Computed values

HSE06 on r2SCAN geometries gives a Zn atom (bonded to 4 O at 1.96 to 1.99 Å) in amorphous oxide of In and Zn in the atomic ratio 1:2 (quenched, defect-free, sample ID 6) (remark: such values missed their lab check; a learned potential made the glass) a ⁶⁷Zn quadrupole coupling C_Q (eQV_zz/h) of -10.5 MHz.
HSE06 on r2SCAN geometries gives a Zn atom (bonded to 4 O at 1.94 to 1.99 Å) in amorphous In-Zn oxide (In:Zn = 1:5) (defect-free, quenched sample 4) (remark: such values missed their lab check; a learned potential made the glass) a ⁶⁷Zn quadrupole coupling C_Q (eQV_zz/h) of 8.4 MHz.